Computed values

AlZnAuTi [F-43m] was studied in HSE06, where its lowest optical phonon at the zone centre (negative if imaginary) equals 100.3 cm⁻¹.
SO2Cl2 [Fdd2] (at 2 GPa) was studied in vdW-DF-cx, where its lowest optical phonon at the zone centre (negative if imaginary) equals -42.23 cm⁻¹.
Within r2SCAN+D3(BJ), LaSbS$_{2}$F$_{2}$ [Pmn2$_{1}$] is found to have a lowest optical phonon at the zone centre (negative if imaginary) of -79.25 cm⁻¹.
Within HSE06, MgTi5 [P-6m2] (at 15 GPa) is found to have a lowest optical phonon at the zone centre (negative if imaginary) of 54.63 cm⁻¹.